Computed values

According to r2SCAN, PbC₄NH₅S₂ (No. 2) has a C45 of 2.9 GPa, a C46 of 0.4 GPa and a C56 of 0.7 GPa.
According to r2SCAN+rVV10, KRb₃O₂ (No. 12) has a me* (DOS) of 0.37 m_e, an effective density of states at the conduction band edge at 300 K of 5.7e+18 cm^-3, an energy separation between the two lowest conduction bands of 1.22 eV, an effective mass (holes) of 6.1 m_e, a DOS effective mass m*_DOS (holes) of 13 m_e and an effective density of states at the valence band edge at 300 K of 1.2e+21 cm^-3.
According to r2SCAN, SnZnPdIr (No. 119) has a Fermi-level DOS projected onto Ir 5d orbitals (per eV per Ir atom) of 0.41, a Fermi-level DOS projected onto Pd 4d orbitals (per eV per Pd atom) of 0.22, a Fermi-level DOS projected onto Zn 3d orbitals (per eV per Zn atom) of 0.008, a Fermi-level DOS projected onto Sn 5s orbitals (per eV per Sn atom) of 0.054 and a Fermi-level DOS projected onto Sn 5p orbitals (per eV per Sn atom) of 0.30.
At the r2SCAN level, Sn₆Ni₄Sc (No. 121) shows a Fermi-level DOS projected onto Sc 3d orbitals (per eV per Sc atom) of 0.94, a Fermi-level DOS projected onto Ni 3d orbitals (per eV per Ni atom) of 0.46, a Fermi-level DOS projected onto Sn 5s orbitals (per eV per Sn atom) of 0.10 and a Fermi-level DOS projected onto Sn 5p orbitals (per eV per Sn atom) of 0.29.
According to r2SCAN with spin–orbit coupling, CaSbO3 (R3) has a valence-band spin splitting Δv of 3 meV, a conduction-band spin splitting of 0.00 meV and a k-linear conduction-band spin-splitting coefficient of 0.07 eV Å.
At the r2SCAN with spin–orbit coupling level, Mg₃Na₂F₈ (No. 12) shows a valence-band spin splitting Δv of 0.00 meV, a valence-band spin-splitting coefficient α of 0.00 eV Å, a conduction-band spin splitting of 0.00 meV and a k-linear conduction-band spin-splitting coefficient of 0.00 eV Å.
According to r2SCAN, Ir₂MnHf₃ (No. 65) has a first-neighbor distance r(Hf–Mn) of 2.75 Å and a first-neighbor distance r(Hf–Ir) of 2.79 Å.
At the HSE06 level, PtTl₃K₃O₈ (No. 166) shows a calculated VBM–CBM gap of 2.2 eV.